Calculated properties

DFT-PBEsol run on monoclinic InB2N2Sb [#8], at 6 GPa (remark: doubtful: the gap is so narrow that the bands may be crossed or inverted) finished: calculated band gap = 0.02 eV
DFT-r2SCAN run on SrAl4 [I4/mmm], +1.6% biaxial strain in the (100) plane, other dimensions held finished: calculated band gap = 0.00 eV